DFT results

r²SCAN+rVV10 gives AgCuAuTaTe4 (P-42m) a magnetic moment per atom of 0.00 μB/atom.
r²SCAN+U+rVV10 gives SrTiO3 (P63/mmc, #194) a magnetic moment per atom of 0.00 μB/atom.